With scalar-relativistic PBE0, we obtain for a two-atom system of uncharged In and Bi in free space (lowest electronic state found, relative to the separated-atom limit) (remark: not checked against measurements) an interatomic potential at 0.4 Å of 8840.2 eV, an interatomic potential at 0.45 Å of 6206.5 eV, an interatomic potential at 0.5 Å of 4513.0 eV, an interatomic potential at 0.6 Å of 2550.9 eV, an interatomic potential at 0.7 Å of 1485.2 eV and an interatomic potential at 0.8 Å of 894.8 eV.